First-principles data

At the DFT-PBEsol level, YLuO3 (P3m1) (remark: without LO-TO splitting) shows a highest optical phonon frequency at Γ of 520 cm^-1. According to MACE-MPA-0 (machine-learned potential), CrHf5N6 (P4/mmm) has a lowest optical phonon frequency at Γ (imaginary shown as negative) of 55.76 cm^-1.